Computed values

1. SiO2 in P1, No. 1, C_{O} defect (site 3 of 8), on 1 of 32 sublattice sites: r²SCAN net spin moment of the cell 2 μB, largest spin moment on one atom 0.875 μB
2. KScSeTe in R3m, No. 160, neutral V_{Se} defect, cell size N_atoms = 28: GGA-PBEsol (remark: doubtful: the moment doesn't fit the electron count, so bands are partly filled on this k-mesh) net spin moment of the cell 1.13 μB, largest spin moment on one atom 0.097 μB
3. rock-salt ZnO, substitutional vanadium on the zinc site, 6.25% V-doped: r²SCAN net spin moment of the cell 2.926 μB, largest spin moment on one atom 2.363 μB
4. monoclinic MgWO4, Bi_{Mg} defect, on 1 of 4 sublattice sites: r²SCAN net spin moment of the cell 1 μB, largest spin moment on one atom 0.231 μB
5. Mn3Se4Te2 in P3m1, neutral Te-on-Se antisite (site 1 of 4), 36-atom cell: HSE (remark: doubtful: the k-mesh, or the interpolation on it, may be too coarse) net spin moment of the cell 37.11 μB
6. YVO4 in I4_1/amd, No. 141, Pt_{V} defect, 16.7% Pt-doped: LDA+U net spin moment of the cell 1 μB, largest spin moment on one atom 0.430 μB
7. Mg2C3 in P2_1/c, No. 14, Cl_{C} defect (2-fold site), on 1 of 18 sublattice sites: GGA-PBEsol net spin moment of the cell 0.999 μB, largest spin moment on one atom 0.143 μB
8. NaLiZnO2 in C2/m, Co substituting for Li, 1 in 6: r2SCAN+rVV10 net spin moment of the cell 2 μB, largest spin moment on one atom 2.031 μB
9. Sr3Al2As4 in C2/c, No. 15, Pb_{Al} defect, on 1 of 8 sublattice sites: r²SCAN net spin moment of the cell 1 μB, largest spin moment on one atom 0.107 μB
10. Co11Pd3 in P3m1, Ni substituting for Pd (site 3 of 3), 11.1% Ni: r²SCAN (remark: doubtful: differences from other cells or methods may come from unequal k-meshes, smearings or other settings) net spin moment of the cell 62.48 μB
11. Cs2Li3Br5 in C2/m, Te substituting for Br (4-fold site), 1 in 15: GGA-PBEsol net spin moment of the cell 1 μB, largest spin moment on one atom 0.307 μB
12. delafossite LaCuO2, W_{La} defect, on 1 of 8 sublattice sites: SOGGA net spin moment of the cell 2.968 μB, largest spin moment on one atom 2.056 μB
13. In2PAs in Cm, No. 8, Fe_{In} defect (site 1 of 8), on 1 of 16 sublattice sites: GGA-PBEsol (remark: doubtful: it relaxed to a cell whose proportions differ from the given one's by over 8%) net spin moment of the cell 3.843 μB, largest spin moment on one atom 2.853 μB
14. RbBrCl2 in P6_3/mmc, No. 194, Te_{Br} defect, on 1 of 8 sublattice sites: SCAN+rVV10 net spin moment of the cell 1.001 μB, largest spin moment on one atom 0.457 μB
15. LiMnSb in P4/nmm, No. 129, neutral Sb_{Mn} defect, cell size N_atoms = 24: PBEsol+SOC net spin moment of the cell 3.998 μB, largest spin moment on one atom 3.873 μB, largest orbital moment on one atom, in size 0.042 μB
16. Ca2MnSbO6 in P21/m, Cd substituting for Mn, 1 in 4: r²SCAN (remark: not the ground state) net spin moment of the cell 11 μB, largest spin moment on one atom 3.418 μB
17. In2Ga2AlN5 in Cm, C substituting for N (next to 2 Ga and 2 In), 1 in 25: GGA-PBEsol net spin moment of the cell 1 μB, largest spin moment on one atom 0.306 μB
18. Ba7F12Cl2 in P-6, No. 174, Se_{Cl} defect (18-fold site), on 1 of 4 sublattice sites: GGA-PBEsol net spin moment of the cell 1 μB, largest spin moment on one atom 0.788 μB
19. KMnCl3 in P-1, No. 2, Cr_{Mn} defect, on 1 of 6 sublattice sites: r²SCAN net spin moment of the cell 1 μB, largest spin moment on one atom 4.386 μB
20. SbTe in P-3m1, No. 164, Mo_{Sb} defect (site 1 of 3), on 1 of 18 sublattice sites: PBEsol+SOC net spin moment of the cell 2.983 μB, largest spin moment on one atom 2.020 μB, largest orbital moment on one atom, in size 0.005 μB
21. SnGe2Si3N8 in Pm, No. 6, neutral V_{N} defect (site 6 of 8), cell size N_atoms = 28: GGA-PBEsol (remark: doubtful) net spin moment of the cell 0.494 μB, largest spin moment on one atom 0.059 μB
22. Ba3Sc2Bi4 in C2/m, No. 12, neutral V_{Bi} defect (6-fold site), cell size N_atoms = 27: N12 net spin moment of the cell 1.012 μB, largest spin moment on one atom 0.124 μB
23. InMn2GaO6 in R3, No. 146, N_{O} defect (3-fold site), on 1 of 24 sublattice sites: r²SCAN net spin moment of the cell 31 μB, largest spin moment on one atom 4.096 μB
24. BaCo2P2O8 in P-3, No. 147, neutral V_{P} defect, cell size N_atoms = 39: EV93 (remark: doubtful) net spin moment of the cell 16.92 μB, largest spin moment on one atom 2.934 μB